DFT results

* CuZnScSe3 (Cm, No. 8): DFT-LDA computed E_gap 1.17 eV
* La3ZnIn2 (P4/mmm, No. 123), +0.75% biaxial strain in the (001) plane: HSE06 hybrid DFT computed E_gap 0.00 eV